First-principles data

When IrSbP in P21/c, no. 14 (under biaxial strain of -3% in the (001) plane) is calculated with r2SCAN, the longest P bond length in the first coordination shell is 2.506 Å and the perpendicular strain ε_⊥ along the (001) normal is 1.710 %. We ran r2SCAN on NbP2 in C2/m (+1.2% uniaxial strain along [010]) and found that its longest P bond length in the first coordination shell is 2.911 Å and its mean ε_trans is -0.216 %. We ran HSE06 on AlGaB2P4 in Amm2, no. 38 (under biaxial strain of -1% in the (001) plane) and found that its longest P bond length in the first coordination shell is 2.303 Å and its perpendicular strain ε_⊥ along the (001) normal is 0.589 %. When Cu2AgPS4 in Pmn21, no. 31 (under biaxial strain of -0.8% in the (001) plane) is calculated with r2SCAN, the longest P bond length in the first coordination shell is 2.075 Å and the perpendicular strain ε_⊥ along the (001) normal is 0.589 %. When Al5InPAs5 in Pmm2, no. 25 (at 4 GPa) is calculated with r2SCAN, the longest P bond length in the first coordination shell is 2.504 Å and the volumetric change is -4.683 %. When Al3P2As in Imm2, no. 44 (under biaxial strain of +0.5% in the (100) plane) is calculated with PBEsol, the longest P bond length in the first coordination shell is 2.381 Å and the perpendicular strain ε_⊥ along the (100) normal is -0.317 %. When Al2GaBP4 in Pmm2, no. 25 (at 3 GPa) is calculated with r2SCAN, the longest P bond length in the first coordination shell is 2.330 Å and the volumetric change is -2.793 %. We ran r²SCAN+D3(BJ) on phosphorus (P) in P2/m, no. 10 (+0.5% strain applied along the [010] axis) and found that its longest P bond length in the first coordination shell is 2.248 Å and its mean ε_trans is -0.193 %. When AlB2P2As in Imm2 (-0.5% biaxial strain in the (100) plane) is calculated with HSE06, the longest P bond length in the first coordination shell is 2.028 Å and the perpendicular strain ε_⊥ along the (100) normal is 0.223 %. We ran r2SCAN on Al2Ga3N4P in Cm, no. 8 (under biaxial strain of -2% in the (010) plane) and found that its longest P bond length in the first coordination shell is 2.247 Å and its perpendicular strain ε_⊥ along the (010) normal is 1.127 %. When orthorhombic tungsten phosphide (+2% strain applied along the [100] axis) is calculated with r2SCAN, the longest P bond length in the first coordination shell is 2.868 Å and the mean ε_trans is -0.545 %. We ran r2SCAN on B4PAsSb2 in Pmm2, no. 25 (at 3 GPa) and found that its longest P bond length in the first coordination shell is 2.040 Å and its volumetric change is -2.257 %. When Al7InN5AsP2 in Pm, no. 6 (-2% strain applied along the [010] axis) is calculated with r2SCAN, the longest P bond length in the first coordination shell is 2.394 Å. When In2Al2PAsSb2 in Fmm2, no. 42 (-2% strain applied along the [100] axis) is calculated with HSE06, the longest P bond length in the first coordination shell is 2.582 Å and the mean ε_trans is 0.503 %. We ran r2SCAN on Ga2BP3 in Cmc21, no. 36 and found that its longest P bond length in the first coordination shell is 2.053 Å. When BaP3 in C2/m (+2% biaxial strain in the (100) plane) is calculated with r2SCAN, the longest P bond length in the first coordination shell is 2.236 Å and the perpendicular strain ε_⊥ along the (100) normal is -1.654 %.